Computed values

| Compound | Symmetry | Case | Functional | Remark | Surface energy [J/m2] |
|---|---|---|---|---|---|
| orthorhombic Sc₂GeP (111) surface | Cmcm, orthorhombic | - | r2SCAN meta-GGA | - | 0.9 |
| tetragonal MgZn₂BeO₄ (103) surface | I4̄2m, tetragonal | - | r2SCAN meta-GGA | - | 1.5 |
| monoclinic Sr₃GeBr₂ (131) surface | C2/m, monoclinic | - | r2SCAN meta-GGA | - | 0.4 |
| CrB-type YGe (001) surface | - | - | r²SCAN+rVV10 | - | 1.3 |
| monoclinic La₄Ti₅Si₄O₂₂ (100) surface | C2/m, monoclinic | - | r2SCAN meta-GGA | - | 1.3 |
| L21 Ru₂FeSn (311) surface | - | - | r2SCAN meta-GGA | - | 2.4 |
| V5C2 | C2/m | (150) surface | r2SCAN meta-GGA | - | 3.2 |
| BaYCuTe3 | Cmcm | (001) surface | r2SCAN meta-GGA | - | 0.5 |
| tetragonal SnGeO₄ (101) surface | I4̄, tetragonal | - | r2SCAN meta-GGA | - | 0.7 |
| monoclinic Cd₂HfO₄ (110) surface | C2/m, monoclinic | - | r2SCAN meta-GGA | perhaps lowered by a distortion | 0.7 |
| rhombohedral calcium titanate (CaTiO₃) | R3̄c, rhombohedral | (123̄2) facet | r2SCAN meta-GGA | - | 1.3 |
| A15 Zr₃Au (210) surface | - | - | r²SCAN+rVV10 | - | 2.1 |
| NaCaP | P-62m | (10-10) surface | r2SCAN meta-GGA | - | 0.8 |
| Tl3S2 | Pm | (001) surface | r²SCAN+rVV10 | - | 0.3 |
| monoclinic Y₂HgO₄ (111) surface | C2/m, monoclinic | - | r2SCAN meta-GGA | - | 0.8 |
| tetragonal NbAu₃ (102) surface | P4/mmm, tetragonal | - | r²SCAN+rVV10 | - | 1.6 |
| monoclinic NdFeGe₂ (100) surface | P2₁/m, monoclinic | ISPIN = 1 | DFT-LDA | - | 1.3 |
| Ag2CdSiTe3S | Cm | (001) surface | r²SCAN+rVV10 | - | 0.4 |
| tetragonal BeCdSi₂Sb₄ (110) surface | I4̄, tetragonal | - | r2SCAN meta-GGA | may be polar | 0.6 |
| orthorhombic Sr₂CuSi₃ (012) surface | Fmmm, orthorhombic | - | r2SCAN meta-GGA | - | 0.9 |
| olivine magnesium orthosilicate (121) surface | - | - | r2SCAN meta-GGA | - | 1.5 |
| tetragonal NaLaTa₂O₇ (001) surface | I4̄m2, tetragonal | - | r2SCAN meta-GGA | may be polar | 1.5 |
| cubic Ru₃Ge₇ (321) surface | Im3̄m, cubic | - | DFT (PBEsol) | - | 1.5 |
| orthorhombic Ba₂YInTe₅ (061) surface | Cmc2₁, orthorhombic | - | r2SCAN meta-GGA | may be polar | 0.4 |